First-principles data

At the r²SCAN level, bulk GaN (P63mc) in which titanium occupies 2.78% of the gallium positions (impurity density 1.2×10²¹ cm⁻³) (neutral dopant array, unrelaxed cell (undoped r2SCAN lattice), site symmetry m, SOC off) (remark: not checked against measurements; another form is close in energy, and other methods may prefer it; dopant states pin the Fermi level, so the carrier count is an estimate) shows an E − E_VBM of the second-lowest majority-spin Ti d level in the conduction band, band average of 3.54 eV, an E − EV at the bottom of the second-lowest majority-spin Ti d conduction-band level of 3.47 eV, an upper edge of the second-lowest majority-spin Ti d resonance in the conduction band relative to the VBM of 3.58 eV, an occupation of the second-lowest resonant Ti d level in the conduction band, spin-majority channel of 0.0 % and a Ti site projection of the second-lowest spin-majority Ti d-derived conduction-band state of 79 %.